When a neutral H interstitial in YScAs2O8 (I-4m2) (36-atom cell, from the pure elements) is calculated with hybrid DFT (HSE06) (remark: doubtful: it includes the strain energy of another functional's geometry), the formation energy is 1.4 eV.